DFT-r2SCAN gives BaAl₂F₈ (space group I-42m) a formation energy of -3.98 eV per atom.

DFT-HSE06 predicts that CsBiBr₄ (space group P4/nbm) has a computed electronic band gap of 2.28 eV.

DFT-PBE predicts that Zr₅Ga₃ (space group I4/mcm) has a volume of 20.3 Å3/atom.

DFT-r2SCAN predicts that LaGaO3 (space group Imma) has a crystallographic density Dx of 7.23 g cm⁻³, a decomposition energy (negative if stable) of -15 meV/atom and an atomization energy per atom of 6.02 eV per atom. When LaGaO3 (perovskite, Pnma) is measured, the density is 7.208 g/cm³ (from unit-cell volume).